Simulation summary

Formula  Space group  System  Method  Result
Fe4HfSi3  P4/mmm  -1% biaxial strain in the (001) plane  MS-PBEl  strain energy per atom 3.804 meV atom⁻¹; mean in-plane stress (negative in compression) -5.203 GPa
ScSb3SeTe5  Pm  -  r2SCAN+D3(BJ)  average electron effective mass 0.26 mₑ